{"compound": "HfO2: the (−111) surface of monoclinic HfO2 with 1 N and 3 H added, and 2 O removed, structure 42f04b", "method": "PBEsol", "energy from the start [eV]": -1.40}
{"compound": "C11b Al2Fe", "method": "DFT (r2SCAN)", "volume [Å³ per atom]": 13}
{"compound": "GaRhEr", "space_group": "Pnma", "method": "DFT (r2SCAN)", "remark": "4f moments left out", "net moment [μB per atom]": 0.0}
{"compound": "SrBr2·2H2O", "space_group": "C2/c", "method": "DD-r²SCANH with spin-orbit coupling", "calculated band gap [eV]": 7.1}
{"compound": "half-Heusler BiCuMg(110) slab", "space_group": "F-43m", "method": "DFT (r2SCAN)", "work function [eV]": 4.0}
{"compound": "alpha-uranium trioxide", "space_group": "P-3m1", "method": "r²SCAN, for its lowest face", "surface energy [J/m²]": 0.42, "ionisation energy of the face [eV]": 7.83}
{"compound": "Al3SiCN3", "space_group": "P3m1", "method": "DFT (r2SCAN)", "volume [Å³ per atom]": 10}
{"compound": "BaP", "space_group": "Fm-3m", "method": "r²SCAN+rVV10", "largest atomic moment [μB]": 0.73, "magnetisation [T]": 0.16, "size of the spin polarisation at Fermi level [%]": 95, "lead of parallel spins over the best other order [meV per magnetic atom]": 6}